Calculated properties

- Al5Pt4Ir8Sc9CsTe2 [#156]: r²SCAN K_0 95 GPa
- BaNi2V2O8 (barium nickel vanadate) [#148]: r²SCAN+U K_0 76 GPa
- YScGe3 [P63/mmc]: r²SCAN K_0 83 GPa
- PdAl4F15 [C2/c]: r²SCAN K_0 51 GPa
- Mg4CuO5 [#2]: r²SCAN+U K_0 166 GPa
- TlScO4H2 [#6]: r²SCAN+rVV10 K_0 87 GPa
- Li2Mo6Se3S3 [P-3]: r²SCAN+rVV10 K_0 37 GPa
- pyrochlore Ta2Hg2O7: r²SCAN K_0 177 GPa